We ran DFT (r2SCAN) on MnRuRhGa (space group No. 216) and found that its net moment is 0.00 μB/atom.

We ran r2SCAN+U on Y₂CoAlO₆ (space group No. 14) and found that its nearest neighbours (Al–O) is 1.89 Å, its nearest neighbours (Co–O) is 1.92 Å and its nearest neighbours (Y–O) is 2.24 Å.

When Cd₂TcBr₈ (space group No. 12) is calculated with r2SCAN+rVV10, the hole mass (at 3° from [101]) is 1.1 m_e, the hole mass (along b) is 23 m_e and the hole mass (at 25° from the normal to the ab plane) is 25 m_e.

We ran hybrid DFT (HSE06) on TlNF (space group No. 14) and found that its calculated band gap is 4.30 eV.

When RbMgTiBr6 (space group C2/c) is calculated with r2SCAN+U+rVV10, the energy of formation is -1.64 eV/atom.

We ran DFT (r2SCAN) on the 119Sn Mössbauer spectrum of Pd4SnGe3 (space group Pm) and found that its isomer shift against CaSnO3 or SnO2 (Sn) is 1.91 mm/s, its quadrupole splitting (Sn) is 0.81 mm/s, its field gradient Vzz (Sn) is -9.75 ×10²¹ V/m² and its field gradient's asymmetry (Sn) is 0.03.

When HgScCl₃ (space group No. 148) is calculated with r2SCAN + SOC, the valence spin splitting is 0.00 meV, the valence spin splitting coefficient α is 0.00 eV Å, the conduction spin splitting is 0.00 meV and the conduction spin splitting coefficient α is 0.00 eV Å.

We ran r2SCAN+rVV10 on K₇O₂IBr₂ (space group No. 139) and found that its electron density of states mass is 0.44 m_e, its effective density of conduction states at 300 K is 7.3e+18 per cm³, its distance to the next conduction band is 0.94 eV, its hole mass is 2.0 m_e, its hole density of states mass is 5.3 m_e and its effective density of valence states at 300 K is 3e+20 per cm³.